Calculated properties

Task: estimate the HSE06 (partly with r2SCAN force constants) + T-matrix and Boltzmann transport result for H on O's site in ZnInGaO4 [R3m] (ordered model, (1 Ga + 3 Zn)-coordinated O site, charge +1, no free-carrier scattering, 1e20 defects/cm³, averaged over directions) (remark: the same calculation in r2SCAN missed its lab check on dopants that give free carriers; the defect's scattering is probably a little low; the real, disordered material conducts heat much less well).
Answer: lattice thermal conductivity at 300 K (with only the defect's force-constant change) 20.7 W/(m K)

Task: estimate the r2SCAN + T-matrix and Boltzmann transport result for a N atom occupying a P lattice site (N_P) in zinc-blende AlP (with 1 × 10²⁰ cm⁻³ of charge-neutral defects) (remark: this method missed its lab check).
Answer: lattice thermal conductivity at 300 K (free paths limited by boundaries to 20 nm) 11.4 W/(m K), lattice thermal conductivity at 300 K (free paths limited by boundaries to 100 nm) 24.9 W/(m K) and lattice thermal conductivity at 300 K (free paths limited by boundaries to 1000 nm) 47.8 W/(m K)